Calculated properties

HSE12s gives Sr3InAlSi2 (Imm2, #44) a density of states within about 0.2 eV of the Fermi energy of 0.245 states/eV per atom. rev-vdW-DF2 predicts that the (100) face of Pt2GeSi2 (P2_1/m, #11) (11.9 Å thick film) has a density of states within about 0.2 eV of the Fermi energy of 0.420 states/eV per atom. HISS gives the (11-20) face of TaW2MoP4 (P-6m2, #187) (8.1 Å thick film) a density of states within about 0.2 eV of the Fermi energy of 0.313 states/eV per atom. DFT (LDA) gives the (100) face of Sr2Sc2Bi2S (I4/mmm, #139) (4.9 Å thick film) a density of states within about 0.2 eV of the Fermi energy of 1.320 states/eV per atom.